| formula | symmetry | case | functional | remark | result |
|---|---|---|---|---|---|
| Co2PtGe | Fm-3m | - | SevenNet-l3i5 (machine-learned potential) | without LO-TO splitting | highest zone-center phonon frequency 229 cm-1 |
| RuCo | P3m1 | +2% biaxial strain in the (0001) plane | DFT-PBEsol | - | lattice constant a 2.667 Å; lattice constant c 15.93 Å; density 10.84 g/cm³; mean distance to the nearest neighbour 2.495 Å; shortest distance from Co to its first shell of neighbours 2.422 Å; longest distance from Co to its first shell of neighbours 2.667 Å |
| LuAgS2 | I41/amd | -0.8% biaxial strain in the (100) plane | DFT-PBEsol | - | lattice constant c 11.41 Å; density 7.226 g/cm³; mean distance to the nearest neighbour 2.634 Å; shortest distance from Lu to its first shell of neighbours 2.634 Å; longest distance from Lu to its first shell of neighbours 2.668 Å; strain normal to the (100) plane 0.521 % |
| gallium monoselenide | - | two-dimensional crystal | DFT (LDA) | - | ionization energy 6.04 eV |